## MnNb2O6 (manganese niobate) (P4_2/mnm), on the lattice of CuNb2O6
r²SCAN+rVV10 results
net magnetic moment μ: 0.56 μB/atom

## CS2 (carbon disulphide) (Pbcn)
rVV10 results
ΔHf: 0.13 eV per atom

## Hf1 In6 Zr1 (P4/mmm)
PET-MAD-S 1.6 (machine-learned potential) results
ΔHf: -0.26 eV per atom

## Co1 Pd2 Pt1 Si5 (P3m1), +3% uniaxial strain along [0001]
DFT-PBEsol results
DOS near EF (about ±0.2 eV): 0.362 states/eV per atom
uniaxial tensile stress (negative in compression): 3.657 GPa

## Al1 Cu1 Si1 Te4 (I-4), -3% biaxial strain in the (001) plane, other dimensions held
DFT-HSE06 results
computed E_gap: 1.58 eV

## Al1 Ga1 N2 (P3m1), -2.4% uniaxial strain along [11-20]
DFT-PBEsol results
electron band mass: 0.24 m0

## Al1 B2 Ga2 P5 (R3m), +1% uniaxial strain along [0001]
DFT-r2SCAN results
lattice parameter a: 3.597 angstrom
length of lattice vector c: 45.21 angstrom
calculated density: 3.372 g/cc
mean nearest-neighbour (NN) spacing: 2.143 angstrom
minimum first-shell distance around Ga: 2.274 angstrom
maximum first-shell bond length around gallium: 2.349 angstrom

## O3 S1 Zn4 (I-42m)
MACE-MPA-0 (machine-learned potential) results
Voigt–Reuss–Hill shear modulus: 30.91 GPa
Hill Young's modulus EH: 83.79 GPa
elastic stiffness c11: 123.6 GPa
elastic stiffness c12: 87.08 GPa
elastic stiffness c13: 84.97 GPa
elastic stiffness c33: 110.1 GPa

## Mn1 Na2 S2 (Ibam), on the lattice of Na2CoS2
HISS results
remark: doubtful: it relaxed to a cell whose proportions differ from the given one's by over 8%
computed E_gap: 3.32 eV

## BaHfBi2O8 (C2/m)
r²SCAN0 results
computed E_gap: 3.17 eV

## SiH4 (monosilane) (I-43m), -2.4% biaxial strain in the (111) plane
DFT (LDA) results
remark: doubtful
electron band mass: 0.67 m0

## C1 Cr2 Ir2 (R-3m)
vdW-DF2 results
ΔHf: -0.16 eV per atom

## F5 Ga1 Zn1 (Immm)
DFT-PBEsol results
V/N: 12.8 Å3/atom

## PdNi2In (I-4m2)
SevenNet-l3i5 (machine-learned potential) results
remark: without LO-TO splitting
maximum zone-center phonon frequency (no LO-TO splitting): 209 cm^-1

## Ag2 S2 Si1 Te2 Zn1 (Pm)
SG4 results
remark: doubtful: it includes the strain energy of another functional's geometry
relative energy vs. Fmm2 ordering: 2.320 meV/atom

## Co2 Ni1 Sn2 (Pmma)
WC results
remark: doubtful: it includes the strain energy of another functional's geometry
ΔHf: -0.16 eV per atom